DFT results

La3In2Al3O12 (space group Ia-3d) by r2SCAN => theoretical E_g^dir 4.20 eV
BeZn₄Ca₁₅O₂₀ (space group P1) by r2SCANh => theoretical E_g^dir 4.13 eV, mass per unit volume 3.80 g cm⁻³, formation energy ΔE_cp relative to the most competing phases 78 meV atom⁻¹
TlNaKRbF₆ (space group P2₁) by HSEsol => theoretical E_g^dir 5.82 eV, theoretical fundamental gap including spin–orbit effects 5.69 eV, mass per unit volume 4.34 g cm⁻³, formation energy ΔE_cp relative to the most competing phases 42 meV atom⁻¹
Be₄ZnSe₅ (space group P2₁) by r2SCAN+rVV10 => theoretical E_g^dir 3.73 eV
GeSiO4 (space group C2221) by HSE06 => theoretical E_g^dir 6.43 eV
ScGaAl2O6 (space group P21/m) by HSE06 => theoretical E_g^dir 5.93 eV
Li4ScHf2N5 (space group P21/m) by HSE06 => theoretical E_g^dir 2.42 eV, theoretical fundamental gap including spin–orbit effects 2.38 eV
Zn₄Ba₄Ge₁₉ (space group I4̄3m) by HSE06 => theoretical E_g^dir 0.57 eV, theoretical fundamental gap including spin–orbit effects 0.54 eV
Zn₄SeS₃ (space group P4̄3m) by HSE06 => theoretical E_g^dir 3.08 eV, theoretical fundamental gap including spin–orbit effects 3.02 eV
HfCs₂Te₃ (space group Cmcm) by HSE06 => theoretical E_g^dir 1.59 eV, theoretical fundamental gap including spin–orbit effects 1.51 eV
CdKCl₃ (space group Pnma) by HSE06 => theoretical E_g^dir 5.23 eV
cubic GeTe by HSE06 => theoretical E_g^dir 0.54 eV